periclase (MgO), B-vacancy pair (B$_{\mathrm{Mg}}$–Va$_{\mathrm{O}}$), Cs-symmetric defect, net charge +2 by RPBE at r2SCAN's lattice -> average B–O bond length over 3 bonds to the defect B 1.418 Å